Calculated properties

vdW-DF-cx run on HfIrCuAl (F-43m), (110) surface, 6.6 Å film finished: work function = 3.94 eV